Computed values

Compound & Space group & System & Functional & Result \\
\hline
TaTmSr2O6 (010) surface & P21/c, no. 14 & terminated by O over O and SrO & r²SCAN & Δz of surface O (positive away from the slab center) -0.36 Å \\
CrB-type strontium monogermanide (010) surface & - & terminated by Sr over Ge & r²SCAN & Δz of surface Sr (positive away from the slab center) -0.04 Å \\
BaSi6N8 & Imm2 & (010) surface, ending in 2 N over N & r²SCAN & Δz of surface N (positive away from the slab center) -0.13 Å \\
La3Pd2ZnIn3 & P-62m & (10-10) surface, ending in half a plane of LaZnIn over In & r²SCAN & Δz of surface In (positive away from the slab center) 0.02 Å; Δz of surface Zn (positive away from the slab center) -0.26 Å; Δz of surface La (positive away from the slab center) -0.18 Å \\
GdGa & Cmcm & (110) surface, ending in Gd over Ga & r²SCAN & Δz of surface Gd (positive away from the slab center) -0.32 Å \\
Ga4ZnAs4S (11-20) surface & R3m, no. 160 & terminated by Ga4ZnAs4S over Ga4ZnAs4S & r²SCAN & Δz of surface Zn (positive away from the slab center) -0.59 Å; Δz of surface Ga (positive away from the slab center) -0.42 Å; Δz of surface As (positive away from the slab center) 0.28 Å; Δz of surface S (positive away from the slab center) -0.15 Å \\
diantimony triselenide (100) surface & C2/m, no. 12 & terminated by Se over Sb & r2SCAN+rVV10 & Δz of surface Se (positive away from the slab center) 0.02 Å \\
BaPtAs & P213 & (100) surface, ending in As over Ba & r2SCAN+rVV10 & Δz of surface As (positive away from the slab center) 0.11 Å \\
CsCuS4 & P212121 & (001) surface, ending in Cs over S & r2SCAN+rVV10 & Δz of surface Cs (positive away from the slab center) -0.14 Å \\
BeZn3S4 (102) surface & I-42m, no. 121 & terminated by S over Zn3BeS2 & r²SCAN & Δz of surface S (positive away from the slab center) 0.10 Å \\
calcium zirconium trioxide (10-14) surface & R-3, no. 148 & terminated by O over 2 O & r²SCAN & Δz of surface O (positive away from the slab center) -0.12 Å \\
Ga2Pd5Y (101) surface & I4/mmm, no. 139 & terminated by a half layer of Pd over Pd and Ga & r²SCAN & Δz of surface Pd (positive away from the slab center) -0.20 Å \\